Within LAK on r2SCAN geometries, a Ga atom (bonded to 4 O; 2.70 Å from the defect) at interstitial H (charge +1; as a hydroxyl; nearest metals In at 2.6 Å, Zn at 2.6 Å, Ga at 2.7 Å, In at 2.8 Å and Zn at 2.8 Å) in amorphous InGaZnO4 of low density (5.24 g/cm³) (remark: such values missed their lab check; a learned potential made the glass; the sign means little, as η is near 1) is found to have a ⁷¹Ga QCC (C_Q) of 15.7 MHz. Within HSE06 on r2SCAN geometries, a Ga atom (bonded to 4 O; to 5 O without the defect; 2.22 Å from the defect) at an O vacancy (charge +2; the missing O was bonded to 2 In and 1 Ga; nearest metals Ga at 2.2 Å, In at 2.5 Å, In at 2.6 Å, Ga at 3.1 Å and In at 3.4 Å) in amorphous In-Ga-Zn-O (In:Ga:Zn = 1:4:1) (remark: such values missed their lab check; a learned potential made the glass) is found to have a ⁷¹Ga QCC (C_Q) of -7.9 MHz. A Ga atom (bonded to 4 O; 3.53 Å from the defect) at interstitial H (charge -1; as H on metal; nearest metals In at 1.8 Å, In at 2.0 Å, Ga at 3.3 Å, Ga at 3.4 Å and Ga at 3.5 Å) in amorphous In-Ga oxide (In:Ga = 3:1) was studied in r²SCAN (remark: such values missed their lab check; a learned potential made the glass; usually not the lowest form at this charge; includes a lasting rearrangement of the glass), where its ⁷¹Ga QCC (C_Q) equals 18.8 MHz and its η (EFG) equals 0.47. A Ga atom (bonded to 5 O; to 4 O without the defect; 3.97 Å from the defect) at an O vacancy (charge 0; the missing O was bonded to 3 Ga; nearest metals Ga at 1.4 Å, Ga at 1.5 Å, Ga at 2.3 Å, Ga at 3.2 Å and Ga at 3.6 Å) in a-Ga2O3 was studied in HSE06 on r2SCAN geometries (remark: such values missed their lab check; a learned potential made the glass), where its ⁷¹Ga QCC (C_Q) equals -21.1 MHz. A Ga atom (neighbours O at 1.83, 1.87 and 1.88 Å; H at 1.59 Å; nearest metal In at 2.87 Å; 1.59 Å from the defect) at an O vacancy holding one H (charge +1; as H on metal; the missing O was bonded to 1 In and 2 Ga; nearest metals Ga at 1.9 Å, Ga at 2.0 Å, In at 2.3 Å, In at 3.3 Å and Ga at 3.5 Å) in amorphous oxide of In and Ga in the atomic ratio 1:2 was studied in r²SCAN (remark: such values missed their lab check; a learned potential made the glass), where its ⁷¹Ga QCC (C_Q) equals -21.3 MHz and its η (EFG) equals 0.45. A Ga atom (bonded to 4 O at 1.83 to 1.87 Å) (the lower in coupling of 2 such) in amorphous oxide of Ga and Zn in the atomic ratio 1:1 (quenched sample no. 1, free of defects) was studied in HSE06 on r2SCAN geometries (remark: such values missed their lab check; a learned potential made the glass), where its ⁷¹Ga QCC (C_Q) equals -14.4 MHz. A Ga atom (bonded to 5 O at 1.88 to 2.07 Å) in amorphous oxide of In and Ga in the atomic ratio 1:1 (quenched sample no. 1, free of defects) was studied in r²SCAN (remark: such values missed their lab check; a learned potential made the glass), where its ⁷¹Ga QCC (C_Q) equals 16.0 MHz and its η (EFG) equals 0.41. Within r²SCAN, a Ga atom (bonded to 4 O; to 5 O without the defect; 3.66 Å from the defect) at an O vacancy (charge 0; the missing O was bonded to 1 In and 3 Ga; nearest metals Ga at 1.3 Å, In at 2.2 Å, Ga at 2.4 Å, Ga at 3.0 Å and In at 3.5 Å) in amorphous oxide of In and Ga in the atomic ratio 1:5 (remark: such values missed their lab check; a learned potential made the glass) is found to have a ⁷¹Ga QCC (C_Q) of -25.9 MHz and a η (EFG) of 0.42. A Ga atom (bonded to 4 O at 1.79 to 1.92 Å) in amorphous In-Ga-Zn oxide (In:Ga:Zn = 2:2:1) (defect-free, quenched sample 2) was studied in HSE06 on r2SCAN geometries (remark: such values missed their lab check; a learned potential made the glass), where its ⁷¹Ga QCC (C_Q) equals -23.2 MHz. A Ga atom (bonded to 4 O; 2.38 Å from the defect) at interstitial H (charge +1; as a hydroxyl; nearest metals Ga at 2.4 Å, Ga at 2.4 Å, Zn at 2.4 Å, Ga at 2.7 Å and Zn at 2.8 Å) in amorphous In-Ga-Zn-O (In:Ga:Zn = 1:2:1) was studied in r²SCAN (remark: such values missed their lab check; a learned potential made the glass), where its ⁷¹Ga QCC (C_Q) equals 19.7 MHz and its η (EFG) equals 0.51. Within r²SCAN, a Ga atom (bonded to 5 O; to 4 O without the defect; 3.80 Å from the defect) at an O vacancy (charge +2; the missing O was bonded to 2 In and 1 Zn; nearest metals In at 2.6 Å, In at 2.6 Å, Zn at 2.9 Å, Ga at 3.1 Å and In at 3.5 Å) in amorphous In-Ga-Zn-O (In:Ga:Zn = 3:1:1) (remark: such values missed their lab check; a learned potential made the glass; includes a lasting rearrangement of the glass) is found to have a ⁷¹Ga QCC (C_Q) of 16.2 MHz and a η (EFG) of 0.72. Within r²SCAN, a Ga atom (bonded to 5 O; to 4 O without the defect; 3.99 Å from the defect) at an O vacancy holding one H (charge +1; as H on metal; the missing O was bonded to 3 Ga; nearest metals Ga at 1.7 Å, Ga at 1.8 Å, Ga at 2.2 Å, Ga at 3.5 Å and Ga at 3.5 Å) in amorphous Ga-Zn oxide (Ga:Zn = 5:1) (remark: such values missed their lab check; a learned potential made the glass; the sign means little, as η is near 1) is found to have a ⁷¹Ga QCC (C_Q) of -15.0 MHz and a η (EFG) of 0.96.